Task: estimate the transition-state theory on optB88-vdW//r²SCAN+rVV10 (no better than guessing on published processes) result for the initial uptake of tetrakis(dimethylamido)hafnium after the inhibitor 1,3-dimethylimidazol-2-ylidene (100 Pa; a full layer wherever it stays) on W(110) (bare) against a-Si3N4 terminated by NH2 at 4.3 per nm² and NH at 4.3 per nm² (precursor pressure of 10 Pa) (remark: r2SCAN+rVV10 missed its lab check on sticking probabilities; first steps on ideal surfaces, not a film's selectivity; one patch of a glass that a learned potential made; the slab has a lower form; this approach missed its lab check on selectivity; uptake on W(110) is rough).
Answer: log10 of the uptake rate on W(110) over that on Si3N4 (150 °C) -18.5, log10 of the uptake rate on W(110) over that on Si3N4 (250 °C) -15.3 and log10 of the uptake rate on W(110) over that on Si3N4 (350 °C) -12.9